Calculated properties

Ti2Fe3Al [P4/mmm] was studied in DFT-r2SCAN (remark: doubtful: the average over energy may be far from the value at the Fermi level itself, and can even change the other way), where its density of states within about 0.2 eV of the Fermi energy equals 0.919 states/eV per atom.

TaZr₂S₅Te [Cm] (-0.5% biaxial strain in the (001) plane) was studied in HSE06+D3(BJ) (remark: doubtful), where its density of states within about 0.2 eV of the Fermi energy equals 0.308 states/eV per atom.

Within DFT-r2SCAN, Ta2Mo2CN3 [P3m1] is found to have a density of states within about 0.2 eV of the Fermi energy of 0.308 states/eV per atom.

Within DFT (LDA), AuNi₂CrN [P4/mmm] (remark: not the ground state) is found to have a density of states within about 0.2 eV of the Fermi energy of 0.736 states/eV per atom, a spin polarization P close to the Fermi level of 3.19 % and a largest atomic spin magnetic moment of 1.717 Bohr magnetons.